Calculations on Si substituting for W at the (103)[010] symmetric tilt grain boundary in C11b WSi2 (substituting for W on the boundary plane, one antisite atom per 1.00 nm²) with r²SCAN (remark: not checked against measurements) yield a segregation energy from a substitutional site in bulk WSi2 (negative if bound) of -0.43 eV.